DFT results

According to DFT (r2SCAN), a Ga atom (bonded to 4 O at 1.86 to 1.91 Å) in amorphous indium-gallium oxide (1:2 In:Ga) (pristine structure from quench run 7) (remark: such values missed their lab check; a learned potential made the glass; the sign means little, as η is near 1) has a nuclear quadrupole coupling constant C_Q of ⁷¹Ga of 16.0 MHz and a quadrupolar asymmetry parameter η_Q of 0.95. According to DFT (r2SCAN), a Ga atom (neighbours O at 1.95, 1.98, 2.07, 2.12 and 2.13 Å; H at 1.71 Å; nearest metal Ga at 2.69 Å; 1.71 Å from the defect) at an O vacancy holding two H (charge 0; as two H on metals; the missing O was bonded to 3 Ga; nearest metals Ga at 1.7 Å, Ga at 1.9 Å, Ga at 2.1 Å, Zn at 2.9 Å and Ga at 3.0 Å) in amorphous Ga-Zn oxide (Ga:Zn = 5:1) (remark: such values missed their lab check; a learned potential made the glass) has a nuclear quadrupole coupling constant C_Q of ⁷¹Ga of 17.9 MHz and a quadrupolar asymmetry parameter η_Q of 0.87. At the LAK on r2SCAN geometries level, a Ga atom (bonded to 4 O; 3.29 Å from the defect) at an O vacancy holding two H (charge +2; as one H on metal and a hydroxyl; the missing O was bonded to 2 Ga and 1 Zn; nearest metals Zn at 1.7 Å, Ga at 1.8 Å, Ga at 3.1 Å, Ga at 3.3 Å and Ga at 3.3 Å) in amorphous gallium-zinc oxide (2:1 Ga:Zn) (remark: such values missed their lab check; a learned potential made the glass; includes a lasting rearrangement of the glass) shows a nuclear quadrupole coupling constant C_Q of ⁷¹Ga of 19.6 MHz. At the LAK on r2SCAN geometries level, a Ga atom (bonded to 5 O; to 6 O without the defect; 2.27 Å from the defect) at interstitial H (charge -1; as a hydroxyl; nearest metals Ga at 2.3 Å, Ga at 2.3 Å, Ga at 2.4 Å, Ga at 2.5 Å and Ga at 2.9 Å) in amorphous Ga2O3 (remark: such values missed their lab check; a learned potential made the glass; metals trap two of the electrons; includes a lasting rearrangement of the glass) shows a nuclear quadrupole coupling constant C_Q of ⁷¹Ga of 18.8 MHz.